Computed values

hybrid DFT (HSE06) gives monoclinic Ge4S2SeTe (space group Pm, #6) (44% unlike-species pairs, Pm ordering) a calculated band gap of 0.56 eV. DFT (LDA) gives monoclinic In5AlPSb5 (space group Cm, #8) ([100] axis strained uniaxially by -1%) a lattice constant a of 19.18 Å, a lattice constant b of 4.477 Å, a lattice constant c of 8.948 Å, a density of 5.513 g/cm³, a mean distance to the nearest neighbour of 2.664 Å and a shortest distance from P to its first shell of neighbours of 2.548 Å.